Computed values

[RPBE] W self-diffusion along the coincidence interface of W(110) with Al-terminated α-Al2O3(0001), matched at 11:4 surface cells, rotated by 7.1°, Al2O3 strained by 3% and -3.4% (remark: the same calculation in r2SCAN missed its lab check; an idealized interface; metastable, as the host can rebuild around the defect; the cell's two interfaces act on each other across the thin layer): migration barrier of the W self-interstitial (along [-111]) = 2.18 eV, migration barrier of the W self-interstitial (along [1-12]) = 2.18 eV